Computed values

1. YAl₃ (#194), Y vacancy: r²SCAN relaxation volume in a 288-site supercell -13.2 Å3, d_min(vacancy–Al) 2.88 Å
2. argutite (germanium(IV) oxide), complex formed by O-site F and Ge-site As, most stable configuration of each charge state: HSE06 (remark: not checked against measurements) relaxation volume in charge state 0 10.9 Å3, formation energy sensitivity to equibiaxial tensile strain in the (001) plane for the defect with charge 0, ∂E_form/∂ε -184 meV/%, dE_f/dε (uniaxial stress ∥ [100], tensile ε > 0, q = 0) -51 meV/%
3. corundum (aluminum(III) oxide), complex formed by the O vacancy and Al-site Mg, most stable configuration of each charge state: DD-r2SCAN (remark: not checked against measurements) defect relaxation volume in charge state +1 at EF = E_VBM 5.4 Å3, relaxation volume for q = +1, EF at the CBM 13.4 Å3, linear strain dependence of the formation energy under in-plane biaxial tension on (001), defect charge +1, Fermi level pinned at the valence band edge -76 meV/%, strain sensitivity of the defect formation energy under [100] uniaxial tensile stress, signed minimum over orientations (q = +1, Fermi level at VBM) -55 meV/%, maximum strain derivative of the defect formation energy over orientations, uniaxial tension along [100], charge state +1, Fermi level at the VBM 14 meV/%
4. nickel monoaluminide (#221), Al-site Ru: r²SCAN relaxation volume in a 216-site supercell 1.6 Å3, separation between the defect atom and its nearest Ni neighbour 2.56 Å, QTAIM charge of the Ru defect atom -0.85 e
5. hexagonal lanthanum sesquioxide (#164), oxygen–lanthanum divacancy, most stable configuration of each charge state: HSE06 (remark: the pair may not be bound; not checked against measurements) defect relaxation volume in charge state -3 at EF = E_VBM 18.2 Å3, relaxation volume for q = -3, EF at the CBM 15.7 Å3, linear strain dependence of the formation energy under in-plane biaxial tension on (001), defect charge -3, Fermi level pinned at the valence band edge -217 meV/%, strain sensitivity of the defect formation energy under [100] uniaxial tensile stress, signed minimum over orientations (q = -3, Fermi level at VBM) -68 meV/%, maximum strain derivative of the defect formation energy over orientations, uniaxial tension along [100], charge state -3, Fermi level at the VBM -17 meV/%
6. germanium, complex formed by F in an interstitial position and a substitutional C atom, most stable configuration of each charge state: HSE06 defect relaxation volume in charge state -1 at EF = E_VBM -20.5 Å3, relaxation volume for q = -1, EF at the CBM -28.7 Å3, lower bound over defect orientations of the formation energy change per unit tensile biaxial strain in the (001) plane, charge -1, Fermi level at VBM 110 meV/%, biaxial strain coefficient of the defect formation energy ((001) plane, tensile positive), highest value over all orientations, charge state -1, Fermi energy at the valence-band edge 126 meV/%, strain sensitivity of the defect formation energy under [110] uniaxial tensile stress, signed minimum over orientations (q = -1, Fermi level at VBM) 52 meV/%, maximum strain derivative of the defect formation energy over orientations, uniaxial tension along [110], charge state -1, Fermi level at the VBM 62 meV/%
7. indium gallium zinc oxide (#10), O-site S, ordered cation distribution, stable (not metastable) configuration for each charge state: HSE06 (remark: not checked against measurements) relaxation volume in charge state 0 14.4 Å3, formation energy sensitivity to equibiaxial tensile strain in the (001) plane for the defect with charge 0, ∂E_form/∂ε -13 meV/%, dE_f/dε (uniaxial stress ∥ [100], tensile ε > 0, q = 0) -7 meV/%
8. titanium disilicide (#70), Ti-site Pt, axes labelled so that c > b > a: r²SCAN relaxation volume in a 192-site supercell -1.7 Å3, separation between the defect atom and its nearest Si neighbour 2.57 Å, QTAIM charge of the Pt defect atom -1.21 e
9. diamond cubic Si (Fd-3m), interstitial H, in the lowest form on its migration path: HSE06 (remark: the same calculation in r2SCAN missed its lab check) defect relaxation volume in charge state -1 at EF = E_VBM 0.2 Å3, relaxation volume for q = -1, EF at the CBM 3.1 Å3
10. titanium(III) nitride (#225), O trapped at a vacancy of Ti, O with 3 Ti and 4 N neighbors: r²SCAN (remark: rough, from a coarse k-mesh) trace of the relaxation volume tensor 5.5 Å3
11. bixbyite yttrium sesquioxide, Y-site Al, most stable configuration of each charge state: HSE06 (remark: not checked against measurements) defect relaxation volume in charge state +1 at EF = E_VBM -11.3 Å3, relaxation volume for q = +1, EF at the CBM -6.7 Å3
12. rocksalt zirconium(III) nitride, Zr-site Sb: RPBE (remark: not checked against measurements) trace of the relaxation volume tensor 6.0 Å3, formation energy sensitivity to equibiaxial tensile strain in the (001) plane, ∂E_form/∂ε -139 meV/%, ∂E_form/∂ε for [100] uniaxial loading with free lateral relaxation, tensile strain positive -57 meV/%